DFT results

We ran MACE-MPA-0 (machine-learned potential) on Ga<sub>3</sub>AlAs<sub>4</sub> (space group Cm, no. 8) (-1.5% (010) biaxial strain) and found that its energy relative to the unstrained cell is 4.536 meV/atom and its mean in-plane stress, positive in tension is -2.075 GPa.